Simulation summary

Tm₃Ni₆Cu₂ (Im3̄m)
functional: r²SCAN
formation energy: -0.39 eV/atom

CoGe (Pnma), non-spin-polarized
functional: r²SCAN
formation energy: -0.04 eV/atom

TaPtAl (F-43m)
functional: r²SCANh
formation energy: -0.85 eV/atom

Ac₄Si₃ (I4̄3d)
functional: r²SCAN+rVV10
formation energy: -0.66 eV/atom

Ni3Pd (P2/m)
functional: r²SCAN
formation energy: 0.04 eV/atom

Sr₄Zr₂GeSiO₁₂ (R3̄)
functional: r²SCAN
formation energy: -3.20 eV/atom

Y2Zr3C2N3 (I4/mmm)
functional: r²SCAN
formation energy: -1.55 eV/atom

PbF3 (P21/m)
functional: HSE06+D3
formation energy: -2.13 eV/atom

YScIr₂ (Fm3̄m)
functional: r²SCAN
formation energy: -0.93 eV/atom

La4Ni3Os (Pmm2)
functional: r²SCAN
formation energy: -0.19 eV/atom

HgPtS₂ (P2₁/c)
functional: r²SCAN+rVV10
formation energy: -0.37 eV/atom

YF₃ (P3̄c1)
functional: r²SCAN+rVV10
formation energy: -4.52 eV/atom
experiment: YF3 (orthorhombic, Pnma): formation enthalpy = -1718 kJ/mol, or -4.451 eV/atom